Computed values

crystal & symmetry & system & functional & computed smallest direct gap [eV] \\
\hline
AgPbTeF & P4/nmm & at 6 GPa & r²SCANh & 2.383 \\
MgPbF$_6$ & R$\bar{3}$ & - & GW (G₀W₀@HSE06) & 7.514 \\
ordered PbSnSe$_{0.5}$S$_{0.5}$Te & Pm & - & hybrid DFT (HSE06) & 0.581 \\
CsMgN$_3$O$_6$ & R3 & - & r²SCAN+D4 & 3.219 \\